Computed values

InGaZnO4 (amorphous, low density, 5.53 g/cm³), O atom (bonded to 1 Ga and 2 Zn; 2.99 Å from the defect) at two interstitial H from a split H2 (charge 0; as one H on metal and a hydroxyl; the metals nearest to either H are Zn at 1.7 Å, Zn at 1.7 Å, Zn at 2.3 Å, Ga at 2.4 Å and Ga at 2.6 Å) / LAK on r2SCAN geometries (remark: such values missed their lab check; a learned potential made the glass) / quadrupole coupling C_Q of ¹⁷O: 4.43 MHz